MACE-MPA-0 (machine-learned potential) gives In4GaP4As (Imm2) a Debye temperature ΘD from the average sound velocity of 277.5 K. PBEsol predicts that Ba₂S₃Y (C2/m, no. 12) has a Debye temperature ΘD from the average sound velocity of 301.2 K. SevenNet-l3i5 (machine-learned potential) gives Ge3Sn2Pb3 (Fmm2) a Debye temperature ΘD from the average sound velocity of 96.30 K. rigid-ion Morse (force field) predicts that Ba₂CaO₄Sr (P4/mmm, no. 123) has a Debye temperature ΘD from the average sound velocity of 327.0 K. PBEsol gives InGa4PSb4 (R3m) a Debye temperature ΘD from the average sound velocity of 248.5 K. PBEsol gives BiSe₆Sn₅ (C2/m, no. 12) a Debye temperature ΘD from the average sound velocity of 175.7 K. PBEsol gives Sc8FeCu2 (C2/m) a Debye temperature ΘD from the average sound velocity of 350.2 K. SevenNet-l3i5+D3(BJ) (machine-learned potential) gives AlBInP₃ (Imm2, no. 44) (remark: doubtful: it relaxed to a cell whose proportions differ from the given one's by over 8%) a Debye temperature ΘD from the average sound velocity of 356.2 K. PBEsol gives Ga₃Sr₂ (Cmcm, no. 63) a Debye temperature ΘD from the average sound velocity of 265.1 K. PET-OMat-S (machine-learned potential) gives NiPb₂SnSr (I4mm, no. 107) a Debye temperature ΘD from the average sound velocity of 140.5 K. PBEsol gives IrOTi₃ (Cmcm, no. 63) a Debye temperature ΘD from the average sound velocity of 464.6 K. PBEsol predicts that MgN₆Ti₅ (C2/m, no. 12) has a Debye temperature ΘD from the average sound velocity of 972.7 K. r2SCAN gives B3AlNP3 (Amm2) a Debye temperature ΘD from the average sound velocity of 984.1 K. PBEsol predicts that Ru₆SiV₅ (Cmmm, no. 65) has a Debye temperature ΘD from the average sound velocity of 425.1 K. PBEsol gives PtSbSe (P3m1) a Debye temperature ΘD from the average sound velocity of 153.4 K. PBEsol gives CaMg2Rh (Pnma) a Debye temperature ΘD from the average sound velocity of 310.7 K.